First-principles data

MS-PBEl run on Ag2AuSn4 (space group C2/m) finished: density of electronic states g(E) within roughly 0.4 eV on either side of the Fermi level = 0.396 states/eV per atom
HSE06 run on Ca2MgCu4Si3 (space group C222), lanthanum substitutional on calcium, 1 out of 6 finished: density of electronic states g(E) within roughly 0.4 eV on either side of the Fermi level = 0.336 states/eV per atom
PBEsol run on Hf5Sn3 (space group P63/mcm), neutral Sn interstitial, 32-atom cell finished: density of electronic states g(E) within roughly 0.4 eV on either side of the Fermi level = 0.522 states/eV per atom
r²SCAN+rVV10 run on TaMnNiRh5 (space group Pmmm) finished: density of electronic states g(E) within roughly 0.4 eV on either side of the Fermi level = 0.879 states/eV per atom, spin polarization ratio near the Fermi energy = 14.51 %, largest local magnetic moment (spin contribution) = 3.865 Bohr magnetons
PBEsol run on Ge2Si3C3 (space group Pm), boron substitutional on carbon (site 1 of 3), 1 out of 12 finished: density of electronic states g(E) within roughly 0.4 eV on either side of the Fermi level = 0.137 states/eV per atom
r²SCAN+D3(BJ)-ATM run on Rh3CuAl4 (space group Pmmm) finished: density of electronic states g(E) within roughly 0.4 eV on either side of the Fermi level = 0.343 states/eV per atom
N12 run on W2B3 (space group Imm2) finished: density of electronic states g(E) within roughly 0.4 eV on either side of the Fermi level = 0.290 states/eV per atom
r²SCAN+rVV10 run on Hf3Zr2TaN6 (space group P3m1), P substituting for N (site 1 of 6), 16.7% P finished: density of electronic states g(E) within roughly 0.4 eV on either side of the Fermi level = 0.300 states/eV per atom
r2SCAN run on TaV2 Laves phase (space group Fd-3m), sodium substitutional on tantalum, 1 out of 8 (remark: doubtful) finished: density of electronic states g(E) within roughly 0.4 eV on either side of the Fermi level = 1.102 states/eV per atom
PBEsol run on RhZn2Ga (space group P4/mmm), cobalt substitutional on rhodium, 1 out of 8 finished: density of electronic states g(E) within roughly 0.4 eV on either side of the Fermi level = 0.422 states/eV per atom
AM05 run on D022 vanadium trialuminide (remark: doubtful: the average over energy may be far from the value at the Fermi level itself, and can even change the other way) finished: density of electronic states g(E) within roughly 0.4 eV on either side of the Fermi level = 0.299 states/eV per atom
HSE06 run on PtAgCu5Al (space group R3m), magnesium substitutional on silver, 1 out of 4 finished: density of electronic states g(E) within roughly 0.4 eV on either side of the Fermi level = 0.270 states/eV per atom
r²SCAN+SOC run on La6Al2NO (space group Fm-3m) finished: density of electronic states g(E) within roughly 0.4 eV on either side of the Fermi level = 0.527 states/eV per atom
LDA run on TiMoS3Se (space group R3m), neutral Mo vacancy, 24-atom cell finished: density of electronic states g(E) within roughly 0.4 eV on either side of the Fermi level = 0.516 states/eV per atom
r2SCAN run on NbMoAlC (space group P6_3mc) finished: density of electronic states g(E) within roughly 0.4 eV on either side of the Fermi level = 0.433 states/eV per atom
PBEsol run on W4Ru3Ni (space group Fmmm) finished: density of electronic states g(E) within roughly 0.4 eV on either side of the Fermi level = 0.726 states/eV per atom
HISS run on Y4GaTeSe2 (space group P2/m) finished: density of electronic states g(E) within roughly 0.4 eV on either side of the Fermi level = 0.295 states/eV per atom
TM run on A15 Ti3Ir (space group Pm-3n) finished: density of electronic states g(E) within roughly 0.4 eV on either side of the Fermi level = 1.315 states/eV per atom
PBEsol run on Hf2Ti2CrN4 (space group Cm) finished: density of electronic states g(E) within roughly 0.4 eV on either side of the Fermi level = 0.378 states/eV per atom, spin polarization ratio near the Fermi energy = -12.31 %, largest local magnetic moment (spin contribution) = 0.506 Bohr magnetons, E_mix (ref. Ti4CrN4 and Hf4CrN4, both I4/m) = 32.74 meV/atom
PBEsol run on WMoGeSi3 (space group P4/mmm) finished: density of electronic states g(E) within roughly 0.4 eV on either side of the Fermi level = 0.157 states/eV per atom
PBEsol run on Ti4CuBi2 (space group I4/mcm) finished: density of electronic states g(E) within roughly 0.4 eV on either side of the Fermi level = 1.235 states/eV per atom, Hill-averaged shear modulus GH = 40.71 GPa, VRH Young's modulus = 106.5 GPa, elastic tensor component C11 = 150.8 GPa, elastic tensor component C12 = 40.61 GPa, elastic tensor component C13 = 73.40 GPa
HSE06 run on TiMo6Co (space group C2/m) finished: density of electronic states g(E) within roughly 0.4 eV on either side of the Fermi level = 0.562 states/eV per atom, spin polarization ratio near the Fermi energy = 12.10 %, largest local magnetic moment (spin contribution) = 2.149 Bohr magnetons
optPBE-vdW run on VCo3 (space group Pm-3m), silver substitutional on cobalt, 1 out of 24 finished: density of electronic states g(E) within roughly 0.4 eV on either side of the Fermi level = 1.053 states/eV per atom
SG4 run on B2 RhIn, tantalum substitutional on rhodium, 1 out of 16 finished: density of electronic states g(E) within roughly 0.4 eV on either side of the Fermi level = 0.535 states/eV per atom
PBEsol run on hexagonal vanadium diboride, aluminum substitutional on vanadium, 1 out of 8 finished: density of electronic states g(E) within roughly 0.4 eV on either side of the Fermi level = 0.381 states/eV per atom
vdW-DF2 run on Zr5Pb3Te (space group P63/mcm) finished: density of electronic states g(E) within roughly 0.4 eV on either side of the Fermi level = 0.537 states/eV per atom
LDA run on Ni3AgAl4 (space group P4/mmm) finished: density of electronic states g(E) within roughly 0.4 eV on either side of the Fermi level = 0.349 states/eV per atom
r²SCAN+SOC run on CaYAuSn (space group F-43m), zirconium substitutional on calcium, with 12.5% zirconium finished: density of electronic states g(E) within roughly 0.4 eV on either side of the Fermi level = 0.409 states/eV per atom
vdW-DF-cx run on V4MoCr3 (space group Pmmm), neutral antisite chromium on the molybdenum sublattice, calculated in a cell of 32 atoms finished: density of electronic states g(E) within roughly 0.4 eV on either side of the Fermi level = 1.020 states/eV per atom
PBEsol run on Hf3C2Sn MAX phase, neutral boron at an interstitial site, calculated in a cell of 36 atoms finished: density of electronic states g(E) within roughly 0.4 eV on either side of the Fermi level = 0.291 states/eV per atom
HSE06 run on ZrPtPd2 (space group P4/mmm), neutral Pt vacancy, 32-atom cell (remark: doubtful: the average over energy may be far from the value at the Fermi level itself, and can even change the other way) finished: density of electronic states g(E) within roughly 0.4 eV on either side of the Fermi level = 0.353 states/eV per atom
r2SCAN run on Ca2FeWO6 (space group R3) finished: density of electronic states g(E) within roughly 0.4 eV on either side of the Fermi level = 0.171 states/eV per atom, spin polarization ratio near the Fermi energy = -99.70 %, largest local magnetic moment (spin contribution) = 3.681 Bohr magnetons